1. NaSnS2 in R-3m: r2SCAN worst-axis ρ0λ 40.2 ×10⁻¹⁶ Ω m²
2. K2NiPd2O6 in C2/m: r²SCAN+U shifted to the HSE06 gap refractive index n for 589 nm light polarised normal to (001) 2.17, n(589 nm) at 3° from the a axis 2.61, n (λ = 589 nm, E at 3° to b) 2.62